Simulation summary

Task: estimate the HSEsol result for Cs2RbMg3H9 (space group R-3m).
Answer: calculated band gap E_g 3.78 eV

Q: What does HSE06 give for WPtAgAl (space group F-43m)?
A: The calculated band gap E_g is 0.00 eV.

Q: What does HSE06 give for MgTl2SeSTe2 (space group P1)?
A: The calculated band gap E_g is 1.05 eV.

Q: What does r2SCAN give for AgCr2BiCl8 (space group I422) (remark: not the ground state)?
A: The calculated band gap E_g is 1.45 eV.

Task: estimate the HSE06 result for Ta3Zr3CN2 (space group P3m1) (at the lattice parameters of Ta3Nb3CN2).
Answer: calculated band gap E_g 0.00 eV

Q: What does HSE06 give for Ag4Zn2Si2Se3S5 (space group P1) (uniaxial strain ∥ [100]: +1.5%)?
A: The calculated band gap E_g is 2.53 eV.

Q: What does HSE06 give for Sr2Ni2Ru2Si3Ge (space group C2) (biaxial ε_∥ = +1.5%, (001) plane)?
A: The calculated band gap E_g is 0.00 eV.

Q: What does HSE06 give for RbK4AuAs2 (space group R-3m) (on the lattice of RbK4AuSb2)?
A: The calculated band gap E_g is 0.79 eV.

Q: What does HSE06 give for AgAlSnTe4 (space group I-4)?
A: The calculated band gap E_g is 1.34 eV.

Task: estimate the SOGGA11-X result for Na6OTe2 (space group P-3m1).
Answer: calculated band gap E_g 3.86 eV

Q: What does r2SCAN give for Rb2CuBr3Cl (space group Amm2) (at the lattice parameters of Rb2AgBr3Cl)?
A: The calculated band gap E_g is 0.63 eV.

Q: What does HSE06 give for BaCu4As2 (space group Cmmm) (at the lattice parameters of BaCu4P2)?
A: The calculated band gap E_g is 0.00 eV.